Computed values

When the (100) surface of BiPO4 (bismuth orthophosphate) (Cmcm, no. 63) (t_film = 10.5 Å) is calculated with r²SCAN, the calculated smallest direct gap is 3.840 eV.
We ran HSE06+D3 on a Te-for-S substitution (4-fold site) in Bi2OS2 (P4/nmm, no. 129) (doped with 12.5% tellurium) and found that its lattice constant a is 3.947 Å, its lattice constant c is 14.71 Å, its mean distance from the doped site to its 4 nearest neighbours is 3.020 Å and its change in volume per atom is 6.315 %.
We ran SCAN on the (110) surface of tetragonal AISe (t_film = 4.3 Å) and found that its calculated smallest direct gap is 2.318 eV. When bulk AgInSe2 (chalcopyrite, I-42d) is measured, the band gap is 1.24 eV (300 K).
We ran GGA-PBEsol on Au4Ag3Al (P4/mmm) and found that its volume is 16.6 Å³/atom.
We ran r²SCAN+SOC on the (10-10) surface of Sc3Pd2Al3Si (P-62m) (6.1 Å film) (remark: doubtful) and found that its density of states within about 0.2 eV of the Fermi level is 0.732 states/eV per atom.
We ran HSE on Ge substituting for O (2-fold site) in VMoO5 (P4/n) (1 in 20) (remark: doubtful: the cell isn't fully relaxed) and found that its density of states within about 0.4 eV of the Fermi level is 0.003 states/eV per atom, its net spin moment of the cell is 8 μB and its largest spin moment on one atom is 2.216 μB.
When a film, in (100) orientation, of Pb4CdTe5 (thickness ≈ 8 Å, indexed as {322} in the underlying cubic cell) is calculated with PBEsol+D3(BJ), the electron affinity is 4.14 eV.
When AgHg2AlS4 (I-42m) is calculated with GGA-PBEsol (remark: without LO-TO splitting), the top optical phonon is 415 cm-1.